Calculated properties

aluminum titanate (#15)
functional: r2SCAN
bulk modulus: 229 GPa

Zn₂PtO₄ (#74)
functional: r2SCAN
magnetic moment: 0.00 μB per atom

Cs₂Cu₂SnS₄ (#70)
functional: r²SCAN+rVV10
shear modulus: 8 GPa
Young's modulus: 22 GPa

ordered Rb₀.₅K₀.₅LaS₂ (#62)
functional: r²SCAN+rVV10
formation energy: -2.19 eV per atom